{"compound": "NaFeO6Cl", "space_group": "P312", "method": "SCAN", "total magnetic moment per atom [μB/atom]": 0.22}